Relaxed structures from a DFT study of CH4 adsorbed on Al-terminated γ-TiAl(110) precovered with 10.2 CH3 per nm²

They can include metastable forms and reference structures, such as a clean host or a free molecule. Learned potentials proposed many of the starting structures, and made any amorphous part.

A slab (Al48C15H46Ti36), relaxed in rev-vdW-DF2 with the first 48 atoms held:
145
Lattice="12.1905 0 0 -4.0635 11.2331 0 0 0 27.5" pbc="T T F"
Al 0 1.404 6
Al 4.064 1.404 6
Al 8.127 1.404 6
Al 0 4.212 6
Al 4.064 4.212 6
Al 8.127 4.212 6
Al 0 7.021 6
Al 4.064 7.021 6
Al 8.127 7.021 6
Al 0 9.829 6
Al 4.064 9.829 6
Al 8.127 9.829 6
Ti 2.032 0 7.404
Ti 6.095 0 7.404
Ti 10.159 0 7.404
Ti 2.032 2.808 7.404
Ti 6.095 2.808 7.404
Ti 10.159 2.808 7.404
Ti -2.032 5.617 7.404
Ti 2.032 5.617 7.404
Ti 6.095 5.617 7.404
Ti -2.032 8.425 7.404
Ti 2.032 8.425 7.404
Ti 6.095 8.425 7.404
Al 0 1.404 8.808
Al 4.064 1.404 8.808
Al 8.127 1.404 8.808
Al 0 4.212 8.808
Al 4.064 4.212 8.808
Al 8.127 4.212 8.808
Al 0 7.021 8.808
Al 4.064 7.021 8.808
Al 8.127 7.021 8.808
Al 0 9.829 8.808
Al 4.064 9.829 8.808
Al 8.127 9.829 8.808
Ti 2.032 0 10.212
Ti 6.095 0 10.212
Ti 10.159 0 10.212
Ti 2.032 2.808 10.212
Ti 6.095 2.808 10.212
Ti 10.159 2.808 10.212
Ti -2.032 5.617 10.212
Ti 2.032 5.617 10.212
Ti 6.095 5.617 10.212
Ti -2.032 8.425 10.212
Ti 2.032 8.425 10.212
Ti 6.095 8.425 10.212
Al 4.055 1.403 11.567
Al 4.057 4.232 11.559
Al 0.001 7.003 11.572
Al 4.052 7.045 11.649
Al -0.014 9.805 11.571
Al 0.029 1.392 11.658
Al 8.117 1.395 11.706
Al 0.001 4.222 11.675
Al 8.119 4.157 11.652
Al 8.153 7.042 11.654
Al 8.159 9.834 11.681
Al 4.04 9.859 11.689
Ti 6.102 5.59 12.913
Ti 10.208 0.016 13.013
Ti 2.087 2.804 12.968
Ti 5.969 2.755 13.009
Ti 2.042 5.655 13
Ti -1.948 8.443 13.024
Ti 1.957 8.45 13
Ti 6.085 8.418 12.988
Ti -1.894 11.22 13.032
Ti 1.829 11.218 13.033
Ti 10.193 2.821 13.074
Ti 10.118 5.578 13.056
Al 4.11 4.257 14.224
Al -0.08 6.997 14.219
Al 0.142 1.425 14.546
Al 8.008 7.06 14.521
Al 4.135 9.803 14.502
Al 7.865 4.27 14.628
H 6.904 2.182 14.672
Al 0.084 9.78 14.745
H -2.755 10.755 14.729
H 6.735 0.384 14.763
C 6.119 1.349 14.785
Al 3.909 1.502 14.772
H -2.789 8.934 14.755
C -2.075 9.826 14.806
H 10.713 3.309 14.883
Al 0.75 4.148 14.851
C 9.987 4.225 14.875
H -1.579 5.218 14.878
H 2.617 6.197 14.88
C 1.878 7.075 14.884
H 2.492 8.046 14.879
Al 5.095 7.025 15
Al 9.528 1.088 15.229
Al 6.811 9.728 15.168
H 5.929 1.412 15.868
H 1.566 7.064 15.945
H -1.887 9.844 15.894
H 9.774 4.216 15.959
C 8.681 6.988 16.443
C 7.216 4.173 16.532
C 3.733 9.891 16.501
C 0.334 1.353 16.57
H 9.313 6.104 16.6
H 6.525 3.329 16.679
H 6.636 5.086 16.718
H 9.306 7.864 16.665
C 0.26 9.421 16.728
C 3.688 1.707 16.774
C 0.4 4.667 16.751
H 3.186 8.983 16.782
H 3.094 10.746 16.767
H 0.744 0.378 16.869
H 1.058 2.112 16.887
H -0.085 5.653 16.863
C 4.569 6.614 16.885
H 3.325 2.721 17.015
H -0.384 8.565 17.004
C 9.083 1.57 17.098
H 4.493 5.528 17.056
H 1.279 9.187 17.057
C 7.16 9.674 17.13
H 4.623 9.929 17.141
H 2.947 1.006 17.181
H 11.608 1.513 17.153
H 7.875 6.952 17.19
H 3.616 7.068 17.188
H 4.619 1.557 17.347
H 8.002 1.679 17.257
H -0.213 3.938 17.298
H 7.994 4.12 17.306
H 1.375 4.727 17.27
H -0.077 10.281 17.328
H 9.558 2.513 17.407
H 8.227 9.57 17.37
H 5.339 6.994 17.579
H 6.645 8.804 17.563
H 6.799 10.574 17.641
H 9.433 0.784 17.783
H 9.921 5.372 18.976
H 10.638 3.824 19.532
C 9.886 4.593 19.747
H 8.889 4.136 19.762
H 10.096 5.042 20.725

A slab (Al48C15H46Ti36), relaxed in rev-vdW-DF2 with the first 48 atoms held:
145
Lattice="12.1905 0 0 -4.0635 11.2331 0 0 0 27.5" pbc="T T F"
Al 0 1.404 6
Al 4.064 1.404 6
Al 8.127 1.404 6
Al 0 4.212 6
Al 4.064 4.212 6
Al 8.127 4.212 6
Al 0 7.021 6
Al 4.064 7.021 6
Al 8.127 7.021 6
Al 0 9.829 6
Al 4.064 9.829 6
Al 8.127 9.829 6
Ti 2.032 0 7.404
Ti 6.095 0 7.404
Ti 10.159 0 7.404
Ti 2.032 2.808 7.404
Ti 6.095 2.808 7.404
Ti 10.159 2.808 7.404
Ti -2.032 5.617 7.404
Ti 2.032 5.617 7.404
Ti 6.095 5.617 7.404
Ti -2.032 8.425 7.404
Ti 2.032 8.425 7.404
Ti 6.095 8.425 7.404
Al 0 1.404 8.808
Al 4.064 1.404 8.808
Al 8.127 1.404 8.808
Al 0 4.212 8.808
Al 4.064 4.212 8.808
Al 8.127 4.212 8.808
Al 0 7.021 8.808
Al 4.064 7.021 8.808
Al 8.127 7.021 8.808
Al 0 9.829 8.808
Al 4.064 9.829 8.808
Al 8.127 9.829 8.808
Ti 2.032 0 10.212
Ti 6.095 0 10.212
Ti 10.159 0 10.212
Ti 2.032 2.808 10.212
Ti 6.095 2.808 10.212
Ti 10.159 2.808 10.212
Ti -2.032 5.617 10.212
Ti 2.032 5.617 10.212
Ti 6.095 5.617 10.212
Ti -2.032 8.425 10.212
Ti 2.032 8.425 10.212
Ti 6.095 8.425 10.212
Al 4.055 1.403 11.567
Al 4.056 4.232 11.559
Al 0.001 7.003 11.572
Al 4.051 7.045 11.65
Al -0.014 9.805 11.571
Al 0.028 1.392 11.658
Al 8.117 1.395 11.706
Al 0.001 4.222 11.675
Al 8.119 4.157 11.652
Al 8.153 7.042 11.654
Al 8.159 9.835 11.681
Al 4.04 9.86 11.689
Ti 6.101 5.59 12.912
Ti 10.207 0.016 13.013
Ti 2.087 2.804 12.969
Ti 5.969 2.755 13.009
Ti 2.041 5.655 13
Ti -1.948 8.444 13.024
Ti 1.957 8.45 13
Ti 6.084 8.418 12.988
Ti -1.894 11.22 13.032
Ti 1.829 11.218 13.033
Ti 10.192 2.821 13.075
Ti 10.118 5.578 13.056
Al 4.111 4.258 14.224
Al -0.08 6.997 14.22
Al 0.141 1.425 14.546
Al 8.007 7.061 14.518
Al 4.135 9.803 14.502
Al 7.865 4.271 14.627
H 6.904 2.183 14.672
Al 0.084 9.78 14.745
H -2.755 10.755 14.729
H 6.735 0.384 14.763
C 6.118 1.349 14.786
Al 3.909 1.502 14.773
H -2.789 8.935 14.755
C -2.075 9.826 14.806
H 10.712 3.309 14.884
Al 0.749 4.147 14.853
C 9.986 4.226 14.874
H -1.579 5.219 14.878
H 2.616 6.197 14.881
C 1.877 7.075 14.884
H 2.491 8.046 14.879
Al 5.095 7.025 15
Al 9.527 1.089 15.229
Al 6.811 9.729 15.168
H 5.929 1.411 15.868
H 1.565 7.065 15.945
H -1.887 9.844 15.893
H 9.772 4.217 15.959
C 8.679 6.989 16.439
C 7.216 4.173 16.532
C 3.733 9.891 16.501
C 0.334 1.353 16.57
H 9.307 6.103 16.6
H 6.521 3.332 16.678
H 6.64 5.088 16.72
H 9.308 7.864 16.661
C 0.26 9.421 16.728
C 3.689 1.708 16.774
C 0.397 4.667 16.753
H 3.187 8.982 16.782
H 3.093 10.745 16.767
H 0.745 0.379 16.869
H 1.058 2.113 16.886
H -0.084 5.655 16.861
C 4.57 6.614 16.885
H 3.324 2.722 17.015
H -0.385 8.566 17.005
C 9.083 1.571 17.099
H 4.498 5.528 17.057
H 1.279 9.186 17.057
C 7.161 9.674 17.129
H 4.624 9.93 17.141
H 2.949 1.006 17.182
H 11.609 1.513 17.154
H 7.874 6.957 17.187
H 3.614 7.064 17.187
H 4.62 1.56 17.347
H 8.002 1.679 17.26
H -0.219 3.942 17.302
H 7.994 4.115 17.305
H 1.371 4.725 17.274
H -0.076 10.282 17.328
H 9.558 2.515 17.404
H 8.228 9.569 17.369
H 5.337 7 17.578
H 6.644 8.805 17.563
H 6.801 10.575 17.641
H 9.436 0.786 17.783
H -2.023 5.594 18.975
H 10.111 3.875 19.486
H 8.667 4.917 19.678
C 9.763 4.89 19.713
H 10.106 5.175 20.714

A slab (Al48C15H46Ti36), relaxed in rev-vdW-DF2 with the first 48 atoms held:
145
Lattice="12.1905 0 0 -4.0635 11.2331 0 0 0 27.5" pbc="T T F"
Al 0 1.404 6
Al 4.064 1.404 6
Al 8.127 1.404 6
Al 0 4.212 6
Al 4.064 4.212 6
Al 8.127 4.212 6
Al 0 7.021 6
Al 4.064 7.021 6
Al 8.127 7.021 6
Al 0 9.829 6
Al 4.064 9.829 6
Al 8.127 9.829 6
Ti 2.032 0 7.404
Ti 6.095 0 7.404
Ti 10.159 0 7.404
Ti 2.032 2.808 7.404
Ti 6.095 2.808 7.404
Ti 10.159 2.808 7.404
Ti -2.032 5.617 7.404
Ti 2.032 5.617 7.404
Ti 6.095 5.617 7.404
Ti -2.032 8.425 7.404
Ti 2.032 8.425 7.404
Ti 6.095 8.425 7.404
Al 0 1.404 8.808
Al 4.064 1.404 8.808
Al 8.127 1.404 8.808
Al 0 4.212 8.808
Al 4.064 4.212 8.808
Al 8.127 4.212 8.808
Al 0 7.021 8.808
Al 4.064 7.021 8.808
Al 8.127 7.021 8.808
Al 0 9.829 8.808
Al 4.064 9.829 8.808
Al 8.127 9.829 8.808
Ti 2.032 0 10.212
Ti 6.095 0 10.212
Ti 10.159 0 10.212
Ti 2.032 2.808 10.212
Ti 6.095 2.808 10.212
Ti 10.159 2.808 10.212
Ti -2.032 5.617 10.212
Ti 2.032 5.617 10.212
Ti 6.095 5.617 10.212
Ti -2.032 8.425 10.212
Ti 2.032 8.425 10.212
Ti 6.095 8.425 10.212
Al 8.137 1.392 11.6
Al 4.067 4.204 11.576
Al 8.133 4.196 11.58
Al 8.129 7.044 11.562
Al 4.059 9.806 11.638
Al 0.012 9.859 11.644
Al -0.003 1.416 11.677
Al 4.098 1.403 11.681
Al -0.023 4.231 11.692
Al -0.031 7.006 11.655
Al 4.048 7.018 11.66
Al 8.136 9.845 11.666
Ti 6.138 5.545 12.885
Ti 10.128 0.011 12.979
Ti 10.056 2.836 13.021
Ti 2.045 2.85 12.995
Ti 10.055 5.617 13.029
Ti 2.018 5.681 13.028
Ti 1.961 8.439 13.041
Ti 6.083 8.412 12.975
Ti -2.014 8.458 13.043
Ti -1.977 11.229 13.021
Ti 6.198 0.012 13.061
Ti 6.194 2.759 13.07
Al 4.125 4.24 14.202
Al 8.046 7.043 14.214
Al 0.044 1.494 14.505
Al -0.163 7.046 14.628
Al 4.112 9.764 14.573
Al 0.089 9.867 14.649
Al 8.411 1.375 14.738
Al 7.977 4.315 14.704
H -1.275 5.045 14.731
H -2.842 10.708 14.734
H 10.742 3.232 14.817
C 10.133 4.212 14.818
H 2.708 6.221 14.817
C 1.95 7.091 14.846
H 2.553 8.095 14.827
H -2.672 8.868 14.83
C -2.063 9.863 14.819
H 5.535 0.472 14.863
C 6.249 1.371 14.875
H 5.591 2.322 14.908
Al 3.113 1.664 15.034
Al 5.171 6.916 14.994
Al 1.328 4.042 15.157
Al 6.905 9.502 15.153
H 6.519 1.342 15.945
H 9.913 4.268 15.898
H 1.736 7.085 15.931
H -1.846 9.913 15.898
C -0.029 1.291 16.514
C -0.861 6.989 16.529
C 3.863 9.695 16.588
C 0.529 9.876 16.623
C 8.849 1.541 16.705
C 7.523 4.474 16.662
H -1.451 6.078 16.711
H -1.55 7.836 16.673
H 11.406 0.569 16.835
H 0.938 0.973 16.936
H 9.578 2.343 16.883
H 6.622 3.883 16.897
H 7.29 5.52 16.916
C 4.721 6.546 16.902
H 3.26 8.823 16.874
H 1.077 8.965 16.899
H 3.325 10.585 16.939
H 1.175 10.718 16.899
C 3.615 1.724 16.964
H -0.29 2.247 16.991
C 7.505 9.317 17.042
H 9.312 0.611 17.06
H 4.683 1.541 17.144
C 1.141 4.416 17.094
H 4.926 5.494 17.145
H 3.667 6.748 17.139
H 4.798 9.636 17.162
H 8.537 9.664 17.202
H 8.319 4.147 17.347
H -0.095 7.052 17.317
H 7.47 8.249 17.318
H -0.359 9.919 17.275
H 7.981 1.74 17.355
H 3.387 2.726 17.357
H 0.098 4.603 17.389
H 1.729 5.299 17.395
H 3.059 0.993 17.572
H 5.326 7.172 17.578
H 1.499 3.561 17.683
H 6.868 9.862 17.755
H 9.259 6.791 18.739
H 7.642 6.481 19.448
C 8.716 6.547 19.66
H 9.069 5.584 20.046
H 8.895 7.33 20.406

A slab (Al48C15H46Ti36), relaxed in rev-vdW-DF2 with the first 48 atoms held:
145
Lattice="12.1905 0 0 -4.0635 11.2331 0 0 0 27.5" pbc="T T F"
Al 0 1.404 6
Al 4.064 1.404 6
Al 8.127 1.404 6
Al 0 4.212 6
Al 4.064 4.212 6
Al 8.127 4.212 6
Al 0 7.021 6
Al 4.064 7.021 6
Al 8.127 7.021 6
Al 0 9.829 6
Al 4.064 9.829 6
Al 8.127 9.829 6
Ti 2.032 0 7.404
Ti 6.095 0 7.404
Ti 10.159 0 7.404
Ti 2.032 2.808 7.404
Ti 6.095 2.808 7.404
Ti 10.159 2.808 7.404
Ti -2.032 5.617 7.404
Ti 2.032 5.617 7.404
Ti 6.095 5.617 7.404
Ti -2.032 8.425 7.404
Ti 2.032 8.425 7.404
Ti 6.095 8.425 7.404
Al 0 1.404 8.808
Al 4.064 1.404 8.808
Al 8.127 1.404 8.808
Al 0 4.212 8.808
Al 4.064 4.212 8.808
Al 8.127 4.212 8.808
Al 0 7.021 8.808
Al 4.064 7.021 8.808
Al 8.127 7.021 8.808
Al 0 9.829 8.808
Al 4.064 9.829 8.808
Al 8.127 9.829 8.808
Ti 2.032 0 10.212
Ti 6.095 0 10.212
Ti 10.159 0 10.212
Ti 2.032 2.808 10.212
Ti 6.095 2.808 10.212
Ti 10.159 2.808 10.212
Ti -2.032 5.617 10.212
Ti 2.032 5.617 10.212
Ti 6.095 5.617 10.212
Ti -2.032 8.425 10.212
Ti 2.032 8.425 10.212
Ti 6.095 8.425 10.212
Al 8.137 1.392 11.6
Al 4.067 4.204 11.576
Al 8.133 4.196 11.58
Al 8.129 7.044 11.562
Al 4.058 9.806 11.638
Al 0.012 9.858 11.644
Al -0.003 1.416 11.677
Al 4.098 1.403 11.681
Al -0.023 4.231 11.692
Al -0.031 7.006 11.655
Al 4.048 7.017 11.66
Al 8.136 9.845 11.666
Ti 6.137 5.545 12.885
Ti 10.128 0.011 12.979
Ti 10.056 2.836 13.021
Ti 2.045 2.85 12.995
Ti 10.055 5.617 13.029
Ti 2.018 5.681 13.028
Ti 1.96 8.439 13.041
Ti 6.083 8.412 12.975
Ti -2.014 8.458 13.043
Ti -1.977 11.228 13.021
Ti 6.197 0.012 13.061
Ti 6.194 2.758 13.07
Al 4.125 4.24 14.202
Al 8.046 7.043 14.213
Al 0.045 1.494 14.506
Al -0.163 7.045 14.628
Al 4.112 9.763 14.573
Al 0.089 9.867 14.649
Al 8.411 1.375 14.738
Al 7.977 4.314 14.703
H -1.275 5.045 14.731
H -2.842 10.708 14.734
H 10.742 3.232 14.817
C 10.133 4.212 14.818
H 2.708 6.221 14.817
C 1.949 7.091 14.846
H 2.553 8.095 14.827
H -2.672 8.868 14.83
C -2.063 9.863 14.819
H 5.534 0.472 14.863
C 6.249 1.371 14.875
H 5.591 2.322 14.908
Al 3.113 1.664 15.034
Al 5.17 6.916 14.993
Al 1.328 4.042 15.157
Al 6.905 9.501 15.152
H 6.519 1.341 15.945
H 9.912 4.268 15.898
H 1.735 7.084 15.931
H -1.846 9.913 15.898
C -0.029 1.291 16.514
C -0.861 6.989 16.529
C 3.863 9.695 16.588
C 0.528 9.875 16.623
C 8.848 1.541 16.706
C 7.522 4.474 16.662
H -1.45 6.078 16.711
H -1.55 7.835 16.673
H 11.407 0.569 16.835
H 0.938 0.975 16.937
H 9.578 2.344 16.883
H 6.62 3.884 16.896
H 7.291 5.521 16.916
C 4.72 6.546 16.901
H 3.261 8.823 16.874
H 1.079 8.965 16.898
H 3.324 10.585 16.938
H 1.173 10.718 16.9
C 3.615 1.722 16.964
H -0.293 2.247 16.991
C 7.506 9.315 17.042
H 9.312 0.611 17.06
H 4.684 1.544 17.143
C 1.141 4.417 17.094
H 4.926 5.493 17.144
H 3.666 6.747 17.138
H 4.798 9.638 17.162
H 8.536 9.667 17.202
H 8.318 4.146 17.346
H -0.095 7.052 17.316
H 7.476 8.248 17.316
H -0.359 9.916 17.275
H 7.981 1.74 17.355
H 3.383 2.723 17.359
H 0.098 4.604 17.389
H 1.729 5.299 17.396
H 3.062 0.989 17.571
H 5.324 7.171 17.577
H 1.498 3.561 17.684
H 6.867 9.857 17.755
H 9.276 6.791 18.748
H 7.66 6.446 19.442
C 8.734 6.503 19.656
H 9.087 5.522 19.996
H 8.913 7.249 20.44

A slab (Al48C15H46Ti36), relaxed in rev-vdW-DF2 with the first 48 atoms held:
145
Lattice="12.1905 0 0 -4.0635 11.2331 0 0 0 27.5" pbc="T T F"
Al 0 1.404 6
Al 4.064 1.404 6
Al 8.127 1.404 6
Al 0 4.212 6
Al 4.064 4.212 6
Al 8.127 4.212 6
Al 0 7.021 6
Al 4.064 7.021 6
Al 8.127 7.021 6
Al 0 9.829 6
Al 4.064 9.829 6
Al 8.127 9.829 6
Ti 2.032 0 7.404
Ti 6.095 0 7.404
Ti 10.159 0 7.404
Ti 2.032 2.808 7.404
Ti 6.095 2.808 7.404
Ti 10.159 2.808 7.404
Ti -2.032 5.617 7.404
Ti 2.032 5.617 7.404
Ti 6.095 5.617 7.404
Ti -2.032 8.425 7.404
Ti 2.032 8.425 7.404
Ti 6.095 8.425 7.404
Al 0 1.404 8.808
Al 4.064 1.404 8.808
Al 8.127 1.404 8.808
Al 0 4.212 8.808
Al 4.064 4.212 8.808
Al 8.127 4.212 8.808
Al 0 7.021 8.808
Al 4.064 7.021 8.808
Al 8.127 7.021 8.808
Al 0 9.829 8.808
Al 4.064 9.829 8.808
Al 8.127 9.829 8.808
Ti 2.032 0 10.212
Ti 6.095 0 10.212
Ti 10.159 0 10.212
Ti 2.032 2.808 10.212
Ti 6.095 2.808 10.212
Ti 10.159 2.808 10.212
Ti -2.032 5.617 10.212
Ti 2.032 5.617 10.212
Ti 6.095 5.617 10.212
Ti -2.032 8.425 10.212
Ti 2.032 8.425 10.212
Ti 6.095 8.425 10.212
Al 0.051 1.356 11.626
Al 4.039 1.417 11.572
Al 0.029 4.216 11.592
Al 4.032 4.238 11.566
Al 0.011 7.029 11.566
Al -0.01 9.817 11.575
Al 8.127 1.426 11.74
Al 8.131 4.171 11.726
Al 4.03 7.043 11.666
Al 8.152 6.999 11.718
Al 8.161 9.813 11.683
Al 4.03 9.873 11.691
Ti 5.898 0.024 13.041
Ti 10.22 0.011 12.999
Ti 2.037 2.814 12.984
Ti 5.916 2.784 13.018
Ti 10.362 2.797 13.024
Ti -1.923 5.578 12.986
Ti 6.038 5.584 12.971
Ti 1.98 5.653 13.006
Ti -1.933 8.445 13.023
Ti 6.056 8.435 12.963
Ti 1.948 8.467 13.013
Ti -1.891 11.219 13.039
Al 3.971 4.241 14.226
Al -0.107 7.025 14.274
Al 7.893 6.986 14.53
Al 4.126 9.849 14.49
Al 0.156 1.429 14.566
H 6.942 2.244 14.696
H 9.331 3.329 14.703
Al 0.101 4.224 14.681
H 9.405 5.124 14.72
H -2.819 8.916 14.749
H -2.772 10.737 14.729
H 6.747 0.44 14.773
C 6.151 1.42 14.792
Al 3.869 1.515 14.795
C 10.067 4.196 14.777
C -2.1 9.802 14.81
Al 0.076 9.815 14.77
H 2.559 6.138 14.881
C 1.864 7.055 14.891
H 2.512 7.993 14.904
Al 5.032 7.078 14.989
Al 6.818 9.664 15.149
Al 6.533 4.572 15.247
Al 9.678 1.033 15.261
H 5.921 1.468 15.867
H 10.309 4.197 15.854
H -1.914 9.816 15.896
H 1.549 7.022 15.951
C 8.592 6.872 16.44
C 3.715 9.993 16.483
C 0.386 1.311 16.576
C 0.379 4.649 16.638
H 9.116 5.925 16.639
H 9.32 7.678 16.621
H 2.95 9.245 16.723
C 3.695 1.676 16.803
H 1.103 2.097 16.841
C 0.356 9.642 16.769
H 3.294 10.967 16.767
H 0.825 0.35 16.875
H 1.455 4.675 16.881
H -0.047 5.631 16.911
C 4.47 6.778 16.89
C 9.163 1.657 17.064
H 3.285 2.667 17.066
H 4.142 5.741 17.071
H 0.783 8.668 17.058
C 7.157 9.649 17.115
H 4.577 9.803 17.136
H 1.044 10.41 17.149
H 3.002 0.929 17.213
H -0.508 1.469 17.193
H 8.081 1.823 17.15
C 6.752 4.137 17.16
H 7.796 6.966 17.193
H 3.661 7.445 17.216
H 9.669 2.595 17.34
H -0.088 3.909 17.307
H -0.58 9.748 17.342
H 4.641 1.562 17.357
H 6.258 3.196 17.445
H 8.22 9.51 17.356
H 7.807 4.073 17.458
H 5.326 6.968 17.558
H 6.609 8.808 17.565
H 6.828 10.571 17.613
H 9.431 0.9 17.816
H 6.294 4.94 17.756
H -1.591 7.101 18.681
H 0.109 6.947 19.23
C -0.906 7.237 19.527
H -0.909 8.29 19.834
H -1.233 6.609 20.364

A slab (Al48C14H42Ti36), relaxed in rev-vdW-DF2 with the first 48 atoms held:
140
Lattice="12.1905 0 0 -4.0635 11.2331 0 0 0 27.5" pbc="T T F"
Al 0 1.404 6
Al 4.064 1.404 6
Al 8.127 1.404 6
Al 0 4.212 6
Al 4.064 4.212 6
Al 8.127 4.212 6
Al 0 7.021 6
Al 4.064 7.021 6
Al 8.127 7.021 6
Al 0 9.829 6
Al 4.064 9.829 6
Al 8.127 9.829 6
Ti 2.032 0 7.404
Ti 6.095 0 7.404
Ti 10.159 0 7.404
Ti 2.032 2.808 7.404
Ti 6.095 2.808 7.404
Ti 10.159 2.808 7.404
Ti -2.032 5.617 7.404
Ti 2.032 5.617 7.404
Ti 6.095 5.617 7.404
Ti -2.032 8.425 7.404
Ti 2.032 8.425 7.404
Ti 6.095 8.425 7.404
Al 0 1.404 8.808
Al 4.064 1.404 8.808
Al 8.127 1.404 8.808
Al 0 4.212 8.808
Al 4.064 4.212 8.808
Al 8.127 4.212 8.808
Al 0 7.021 8.808
Al 4.064 7.021 8.808
Al 8.127 7.021 8.808
Al 0 9.829 8.808
Al 4.064 9.829 8.808
Al 8.127 9.829 8.808
Ti 2.032 0 10.212
Ti 6.095 0 10.212
Ti 10.159 0 10.212
Ti 2.032 2.808 10.212
Ti 6.095 2.808 10.212
Ti 10.159 2.808 10.212
Ti -2.032 5.617 10.212
Ti 2.032 5.617 10.212
Ti 6.095 5.617 10.212
Ti -2.032 8.425 10.212
Ti 2.032 8.425 10.212
Ti 6.095 8.425 10.212
Al 0.051 1.357 11.626
Al 4.039 1.417 11.571
Al 0.029 4.216 11.592
Al 4.032 4.239 11.566
Al 0.011 7.029 11.566
Al -0.01 9.817 11.575
Al 8.126 1.426 11.74
Al 8.13 4.17 11.725
Al 4.03 7.043 11.667
Al 8.152 7 11.718
Al 8.161 9.813 11.683
Al 4.03 9.873 11.691
Ti 5.896 0.022 13.042
Ti 10.22 0.01 12.999
Ti 2.037 2.815 12.986
Ti 5.915 2.784 13.017
Ti 10.361 2.797 13.023
Ti -1.924 5.578 12.986
Ti 6.039 5.585 12.972
Ti 1.979 5.653 13.005
Ti -1.933 8.445 13.024
Ti 6.056 8.435 12.963
Ti 1.947 8.466 13.012
Ti -1.891 11.219 13.039
Al 3.971 4.24 14.226
Al -0.107 7.024 14.273
Al 7.896 6.986 14.534
Al 4.125 9.85 14.489
Al 0.155 1.43 14.566
H 6.942 2.245 14.692
H 9.328 3.328 14.7
Al 0.1 4.226 14.683
H 9.402 5.124 14.718
H -2.775 10.738 14.725
H 6.748 0.442 14.771
C 6.151 1.421 14.79
Al 3.87 1.512 14.795
C 10.065 4.195 14.776
H -2.82 8.917 14.75
C -2.102 9.804 14.809
Al 0.076 9.812 14.773
H 2.565 6.138 14.875
C 1.867 7.053 14.886
H 2.514 7.992 14.901
Al 5.035 7.08 14.991
Al 6.816 9.665 15.149
Al 6.531 4.571 15.25
Al 9.676 1.033 15.259
H 5.922 1.471 15.866
H 10.305 4.195 15.853
H 1.553 7.017 15.946
H -1.917 9.822 15.894
C 8.591 6.868 16.447
C 3.707 9.995 16.481
C 0.383 1.313 16.576
C 0.37 4.655 16.641
H 9.098 5.913 16.648
H 9.33 7.663 16.632
H 2.945 9.243 16.718
C 3.696 1.66 16.804
H 1.103 2.097 16.843
C 0.346 9.615 16.773
H 3.28 10.967 16.761
H 0.818 0.35 16.877
H 1.445 4.691 16.886
H -0.068 5.633 16.914
C 4.472 6.781 16.891
C 9.158 1.655 17.062
H 8.076 1.82 17.147
H 3.291 2.651 17.073
H 4.138 5.746 17.071
H 0.787 8.643 17.051
C 7.151 9.651 17.116
H 4.568 9.81 17.137
H 2.998 0.914 17.208
H -0.511 1.474 17.192
C 6.741 4.13 17.162
H 7.792 6.973 17.195
H 3.669 7.452 17.219
H 1.018 10.388 17.172
H 9.662 2.595 17.338
H -0.089 3.908 17.307
H -0.597 9.698 17.339
H 4.64 1.536 17.358
H 6.243 3.191 17.442
H 8.214 9.505 17.358
H 7.795 4.061 17.463
H 5.331 6.964 17.558
H 6.598 8.812 17.565
H 6.827 10.574 17.612
H 9.427 0.899 17.814
H 6.284 4.933 17.758
